ZnBe2N2 in R-3m / r²SCAN / magnetization M 0.00 μB per atom
barium chromium selenide (BaCr2Se2) in I4/mmm, tetragonal / r²SCAN / magnetization M 0.00 μB per atom